Calculated properties

intermetallic IrPd4Zn5 (P4/mmm) by r2SCAN meta-GGA -> energy of formation -0.53 eV/atom
intermetallic Au4Al (Cmmm) by r2SCAN meta-GGA -> nearest neighbours (Au–Al) 2.58 Å
Ag2MnAsS4 (I-4) by r2SCAN meta-GGA -> energy of formation -0.32 eV/atom
calcium platinum copper antimonide (Ca2Pt3CuSb4) (P-4m2) by r2SCAN meta-GGA -> states at Fermi level with spin-orbit coupling 0.30 per eV per atom
SrZnSn2 (P21/m) by r2SCAN meta-GGA -> elastic constant (C44) 33.7 GPa, elastic constant (C55) 22.3 GPa, elastic constant (C66) 22.1 GPa, elastic constant (C15) -0.1 GPa, elastic constant (C25) 3.7 GPa, elastic constant (C35) -2.1 GPa
intermetallic NiRhIr (I4mm) by r2SCAN meta-GGA -> computed band gap 0.00 eV
intermetallic NbNi8 (I4/mmm) by r2SCAN meta-GGA -> states at the Fermi level per eV per atom of its element (Nb 4d) 0.30, states at the Fermi level per eV per atom of its element (Ni 3d) 1.11
Cd2Br3F (C2/m) by r²SCAN+rVV10 -> volume 28.0 Å³/atom
rubidium sodium silver antimonide (RbNa2Ag3Sb2) (R-3m) by r²SCAN+rVV10 -> electron density of states mass 0.78 m_e, effective density of conduction states at 300 K 1.7e+19 per cm³, distance to the next conduction band 0.40 eV, hole mass 0.41 m_e, hole density of states mass 0.70 m_e, effective density of valence states at 300 K 1.5e+19 per cm³
intermetallic CaNi2Sn3 (C2/m) by r2SCAN meta-GGA -> energy of formation -0.29 eV/atom
intermetallic CoPtAl2 (P4/mmm) by r2SCAN meta-GGA -> resistivity times mean free path along worst axis 14.6 ×10⁻¹⁶ Ω m², spin polarisation of current 40 %
Au2SrGeSe4 (I222) by r²SCAN+rVV10 -> shear modulus 9.9 GPa, Young's modulus 27.0 GPa, Poisson ratio 0.36, density 6.84 g/cm³, hydrostatic bulk modulus 31.0 GPa, universal anisotropy index 2.0
La6Mg5Al (Cmmm) by r2SCAN meta-GGA -> reflectance (450 nm) 58 %, reflectance (550 nm) 59 %, reflectance (633 nm) 63 %, reflectance (650 nm) 63 %
thallium tungsten oxide (Tl3WO7) (Cmcm) by r2SCAN meta-GGA -> energy of formation -1.33 eV/atom
Cu2Zn3Ga (C2/m) by r2SCAN meta-GGA -> field gradient Vzz (Ga) 6.78 ×10²¹ V/m², field gradient's asymmetry (Ga) 0.58, quadrupole coupling size (Ga) 28.0 MHz, highest NQR line (Ga) 14.8 MHz
strontium zirconium fluoride (SrZr2F10) (C2/c) by r2SCAN meta-GGA -> mean Bader charge (Sr) 1.78 e, mean Bader charge (Zr) 2.89 e, mean Bader charge (F) -0.76 e
ordered Li2Sr0.5Ca0.5SiO4 (Pbcm) by r2SCAN meta-GGA -> mean Bader basin volume (Li) 2.9 Å³, mean Bader basin volume (Sr) 16.1 Å³, mean Bader basin volume (Ca) 11.9 Å³, mean Bader basin volume (Si) 2.8 Å³, mean Bader basin volume (O) 15.9 Å³
LaBiSe3 (P21/m) by r²SCAN+rVV10 -> mean electron mass 0.55 m_e
strontium vanadium oxide (SrV2O6) (C2/m) by r2SCAN meta-GGA -> shear modulus 22.4 GPa, Young's modulus 52.4 GPa, Poisson ratio 0.17, density 3.43 g/cm³, hydrostatic bulk modulus 14.1 GPa, universal anisotropy index 13
potassium copper scandium sulfide (KCuScS3) (P21/m) by r2SCAN meta-GGA -> mean Bader basin volume (K) 20.8 Å³, mean Bader basin volume (Cu) 12.1 Å³, mean Bader basin volume (Sc) 10.1 Å³, mean Bader basin volume (S) 29.7 Å³
intermetallic FeCoPd4 (P4/mmm) by r2SCAN meta-GGA -> net moment 1.10 μB/atom
YSe3O9 (Cc) by r2SCAN meta-GGA -> mean Bader basin volume (Y) 13.0 Å³, mean Bader basin volume (Se) 12.6 Å³, mean Bader basin volume (O) 17.9 Å³
palladium silver arsenide (Pd3Ag2As2) (C2/m) by r2SCAN meta-GGA -> plasma frequency 4.21 eV, rms Fermi velocity 6.09 ×10⁵ m/s, resistivity times mean free path 18.1 ×10⁻¹⁶ Ω m², lowest plasma frequency 3.26 eV, highest plasma frequency 4.88 eV, resistivity times mean free path along best axis 14.4 ×10⁻¹⁶ Ω m²
ordered TiTa0.5Nb0.5C2 (P2/m) by r2SCAN meta-GGA -> mean Bader basin volume (Ti) 7.9 Å³, mean Bader basin volume (Ta) 10.6 Å³, mean Bader basin volume (Nb) 10.6 Å³, mean Bader basin volume (C) 12.1 Å³
barium lutetium oxide (Ba3Lu2O6) (I4/mmm) by r2SCAN meta-GGA -> mean Bader charge (Ba) 1.53 e, mean Bader charge (Lu) 2.06 e, mean Bader charge (O) -1.45 e
intermetallic Ba6Ir2Au (P-31m) by r2SCAN meta-GGA -> mean Bader basin volume (Ba) 41.1 Å³, mean Bader basin volume (Ir) 44.7 Å³, mean Bader basin volume (Au) 53.5 Å³
ThCr2Si2-type Ni2PrAs2 by r2SCAN meta-GGA -> interband ε2 (3 eV) 9.9, interband ε2 (5 eV) 9.7
YCoIn4 (Cmcm) by r2SCAN meta-GGA -> volume 21.8 Å³/atom
PrPdSb (P63/mmc) by r2SCAN meta-GGA -> volume 24.9 Å³/atom
intermetallic Ti3Zn2In (P4/mmm) by r2SCAN meta-GGA -> energy of formation -0.26 eV/atom
thallium bismuth telluride (Tl9BiTe6) (I4/m) by r²SCAN+rVV10 -> electrons per atom (filled shells, Te 5s) 1.8, band centre from the valence band top (filled shells, Te 5s) -10.58 eV, electrons per atom (filled shells, Te 5p) 4.3, band centre from the valence band top (filled shells, Te 5p) -1.94 eV
cesium rubidium gold hydride (CsRbAuH3) (P63/mmc) by r2SCAN meta-GGA -> distance to the next valence band 0.24 eV